DFT results

1. tetragonal V2Fe3Al (space group P4/mmm, tetragonal): r2SCAN (remark: doubtful) average DOS within approximately ±0.2 eV of the Fermi level 0.797 states/eV per atom, spin polarisation of the electronic states near the Fermi level -2.27 %, maximum site-projected spin moment 1.552 Bohr magnetons
2. tetragonal CoPt2Cu (space group P4/mmm, tetragonal): PBEsol+SOC net spin moment 0.62 μ_B/atom